Computed values

Calculations on a freestanding (100) thin film (t = 1.06 nm) of titanium(III) nitride (Fm-3m) (5 atomic layers) with r²SCAN (remark: not checked against measurements) yield an energy per atom relative to the bulk crystal at 0 K of 0.166 eV atom⁻¹ and an excess energy per unit nominal surface area at 0 K of 1.48 J/m².
Calculations on a free-standing 3.06 nm thick (110) film of Au (Fm-3m) (21 atomic layers) with r²SCAN (remark: not checked against measurements) yield an energy per atom relative to the bulk crystal at 0 K of 0.077 eV atom⁻¹ and an excess energy per unit nominal surface area at 0 K of 1.08 J/m².
Calculations on a freestanding (111) thin film (t = 0.31 nm) of cobalt disilicide (Fm-3m) (3 atomic layers, both faces Si-terminated and cut 0.77 Å above the next Co layer) with RPBE on rescaled r2SCAN geometries (remark: not checked against measurements) yield an energy per atom relative to the bulk crystal at 0 K of 0.643 eV atom⁻¹ and an excess energy per unit nominal surface area at 0 K of 1.23 J/m².
Calculations on a freestanding [0001]-oriented nanowire, 0.64 nm in diameter, of elemental ruthenium (P6_3/mmc) (10 atoms per repeat) with RPBE on rescaled r2SCAN geometries (remark: not checked against measurements) yield an energy per atom relative to the bulk crystal at 0 K of 1.658 eV atom⁻¹ and an excess energy per unit nominal surface area at 0 K of 3.06 J/m².
Calculations on a free-standing 0.5 nm thick (100) film of Ta (Im-3m) (3 atomic layers) with r²SCAN (remark: not checked against measurements) yield an energy per atom relative to the bulk crystal at 0 K of 1.207 eV atom⁻¹ and an excess energy per unit nominal surface area at 0 K of 2.65 J/m².
Calculations on a freestanding (110) thin film (t = 2.96 nm) of AlIr (Pm-3m) (14 atomic layers) with r²SCAN (remark: not checked against measurements) yield an energy per atom relative to the bulk crystal at 0 K of 0.111 eV atom⁻¹ and an excess energy per unit nominal surface area at 0 K of 1.97 J/m².
With r²SCAN, we obtain for a freestanding [010]-oriented nanowire, 1.65 nm in diameter, of nickel monosilicide (Pnma) (60 atoms per repeat, as Ni30Si30) (remark: not checked against measurements; partly reconstructed from the ideal cut) an energy per atom relative to the bulk crystal at 0 K of 0.397 eV atom⁻¹ and an excess energy per unit nominal surface area at 0 K of 2.21 J/m².
With PBEsol on rescaled r2SCAN geometries, we obtain for a freestanding (111) thin film (t = 1.76 nm) of elemental rhodium (Fm-3m) (8 atomic layers) (remark: not checked against measurements; the relaxation wasn't fully converged) an energy per atom relative to the bulk crystal at 0 K of 0.232 eV atom⁻¹ and an excess energy per unit nominal surface area at 0 K of 2.41 J/m².
Calculations on a free-standing 3.13 nm thick (100) film of RhAl (Pm-3m) (21 atomic layers, both faces Al-terminated) with PBEsol on rescaled r2SCAN geometries (remark: not checked against measurements) yield an energy per atom relative to the bulk crystal at 0 K (excess atoms referenced to Al metal) of 0.093 eV atom⁻¹ and a surface energy per nominal area at 0 K (excess atoms referenced to Al metal) of 1.77 J/m².
With RPBE on rescaled r2SCAN geometries, we obtain for a free-standing 0.43 nm thick (110) film of Al3Sc (Pm-3m) (3 atomic layers, both faces Al-terminated) (remark: not checked against measurements) an energy per atom relative to the bulk crystal at 0 K (excess atoms referenced to Al metal) of 0.578 eV atom⁻¹ and a surface energy per nominal area at 0 K (excess atoms referenced to Al metal) of 1.15 J/m².
With r²SCAN, we obtain for a freestanding (111) thin film (t = 0.23 nm) of titanium monoaluminide (P4/mmm) (indices of the four-atom cell, 1 atomic layer) (remark: not checked against measurements; magnetic here, unlike the bulk, perhaps spuriously) an energy per atom relative to the bulk crystal at 0 K of 1.558 eV atom⁻¹ and an excess energy per unit nominal surface area at 0 K of 1.80 J/m².
With RPBE on rescaled r2SCAN geometries, we obtain for a free-standing 0.73 nm thick (110) film of Ag (Fm-3m) (5 atomic layers) (remark: not checked against measurements) an energy per atom relative to the bulk crystal at 0 K of 0.205 eV atom⁻¹ and an excess energy per unit nominal surface area at 0 K of 0.66 J/m².
With RPBE on rescaled r2SCAN geometries, we obtain for a free-standing 2.28 nm thick (111) film of Mo (Im-3m) (25 atomic layers) (remark: not checked against measurements) an energy per atom relative to the bulk crystal at 0 K of 0.245 eV atom⁻¹ and an excess energy per unit nominal surface area at 0 K of 2.81 J/m².
With r²SCAN, we obtain for a freestanding [2-1-10]-oriented nanowire, 0.63 nm in diameter, of osmium (P6_3/mmc) (6 atoms per repeat) (remark: not checked against measurements) an energy per atom relative to the bulk crystal at 0 K of 2.133 eV atom⁻¹ and an excess energy per unit nominal surface area at 0 K of 3.81 J/m².
With PBEsol on rescaled r2SCAN geometries, we obtain for a freestanding [110]-oriented nanowire, 1 nm in diameter, of aluminium (Fm-3m) (14 atoms per repeat) (remark: not checked against measurements) an energy per atom relative to the bulk crystal at 0 K of 0.462 eV atom⁻¹ and an excess energy per unit nominal surface area at 0 K of 1.15 J/m².
With PBEsol on rescaled r2SCAN geometries, we obtain for a freestanding (001) thin film (t = 0.39 nm) of moly disilicide (I4/mmm) (3 atomic layers, both faces Si-terminated and cut 1.29 Å above the next Mo layer) (remark: not checked against measurements; the relaxation wasn't fully converged) an energy per atom relative to the bulk crystal at 0 K of 1.101 eV atom⁻¹ and an excess energy per unit nominal surface area at 0 K of 2.59 J/m².